{"compound": "tetragonal sodium scandium hafnium oxide NaScHf2O6", "space_group": "I-42m", "method": "PBE", "formation energy [eV per atom]": -3.13}
{"compound": "monoclinic ordered Hf0.25Zr0.5Ti0.25Si2", "space_group": "Cm", "method": "SevenNet-0 (machine-learned potential)", "formation energy [eV per atom]": -0.61}